1. CsCl-type barium sulfide: PBE energy relative to the rock-salt phase 218.1 meV per atom
2. rock salt silver chloride (space group Fm-3m, no. 225), P21/m symmetry prior to optimization: PBE energy relative to the rock-salt phase 0.11 meV per atom
3. aluminum nitride (AlN) (space group P-6m2, no. 187): PBEsol energy relative to the rock-salt phase 664.3 meV per atom
4. B3 zirconium carbide: PBE energy relative to the rock-salt phase 616.9 meV per atom